Simulation summary

TiNb10 (space group C2/m) was studied in MACE-MPA-0 (machine-learned potential), where its shear modulus (Hill average) equals 28.32 GPa, its Young's modulus (Hill average) equals 80.16 GPa, its Poisson's ratio (Hill average) equals 0.415, its longitudinal speed of sound in a polycrystal equals 4.902 km/s, its transverse speed of sound in a polycrystal equals 1.867 km/s and its elastic Debye temperature equals 239.9 K.

CoPdSi (space group P4/nmm) was studied in PET-OMat-S (machine-learned potential), where its shear modulus (Hill average) equals 60.43 GPa, its Young's modulus (Hill average) equals 162.8 GPa, its elastic constant C11 equals 228.0 GPa, its elastic constant C12 equals 127.3 GPa, its elastic constant C13 equals 157.6 GPa and its elastic constant C33 equals 284.8 GPa.

Within EAM (force field), Ta8Co3NiAl12 (space group R-3m) (remark: doubtful: it relaxed to a cell whose proportions differ from the given one's by over 8%) is found to have a shear modulus (Hill average) of 36.43 GPa, a Young's modulus (Hill average) of 99.66 GPa, an elastic constant C11 of 168.9 GPa, an elastic constant C12 of 98.82 GPa, an elastic constant C13 of 99.94 GPa and an elastic constant C33 of 199.3 GPa.

PtAl4Si (space group R-3m) was studied in MACE-MPA-0 (machine-learned potential), where its shear modulus (Hill average) equals 35.51 GPa, its Young's modulus (Hill average) equals 94.74 GPa, its elastic constant C11 equals 141.3 GPa, its elastic constant C12 equals 77.35 GPa, its elastic constant C13 equals 65.22 GPa and its elastic constant C33 equals 158.3 GPa.

PtNi3Cu2Al4 (space group P3m1) was studied in EAM (force field), where its shear modulus (Hill average) equals 18.95 GPa, its Young's modulus (Hill average) equals 53.17 GPa, its elastic constant C11 equals 125.4 GPa, its elastic constant C12 equals 102.2 GPa, its elastic constant C13 equals 62.96 GPa and its elastic constant C33 equals 121.1 GPa.

BaBi2O6 (space group P-31m) was studied in MACE-MPA-0 (machine-learned potential), where its shear modulus (Hill average) equals 24.66 GPa, its Young's modulus (Hill average) equals 65.24 GPa, its elastic constant C11 equals 130.9 GPa, its elastic constant C12 equals 73.57 GPa, its elastic constant C13 equals 32.21 GPa and its elastic constant C33 equals 67.26 GPa.

NbMo2Al12 (space group Cm) was studied in SevenNet-l3i5 (machine-learned potential), where its shear modulus (Hill average) equals 38.34 GPa, its Young's modulus (Hill average) equals 102.6 GPa, its highest zone-centre vibration of the computed cell equals 373.5 cm⁻¹, its energy of mixing from MoAl4 and NbAl4 in the Cm structure equals 4.108 meV/atom, its Poisson's ratio (Hill average) equals 0.338 and its longitudinal speed of sound in a polycrystal equals 6.166 km/s.

Within MACE-MPA-0 (machine-learned potential), BaZnSe2 (space group P4_2/m) is found to have a shear modulus (Hill average) of 11.32 GPa, a Young's modulus (Hill average) of 29.38 GPa, an elastic constant C11 of 38.01 GPa, an elastic constant C12 of 13.19 GPa, an elastic constant C13 of 18.69 GPa and an elastic constant C33 of 42.15 GPa.